First-principles data

| crystal | space group | case | functional | remark | result |
|---|---|---|---|---|---|
| beta-silicon nitride | - | neutral V_{N} (site 1 of 2), 28 atoms/cell | PBE+D3(BJ) | doubtful | cell spin magnetic moment 0.500 μ_B; largest atomic spin magnetic moment 0.132 μ_B |
| arsenopyrite iron sulfarsenide | - | Sn_{As}, doped with 8.33% tin | DFT (PBEsol) | doubtful | cell spin magnetic moment 0.469 μ_B; largest atomic spin magnetic moment 0.148 μ_B |
| δ′-niobium mononitride(101̄0) | - | film 5.1 angstroms in thickness | r2SCAN+rVV10 | - | density of states N(E) averaged over approximately EF ± 0.2 eV 0.718 states/eV per atom |
| Al₃As₂Sb | P3m1 | neutral V_{Al} (next to 4 As), 24 atoms/cell | DFT (PBEsol) | - | average outward displacement of the defect's nearest neighbors -0.192 Å; greatest distance moved by any host atom 0.226 Å |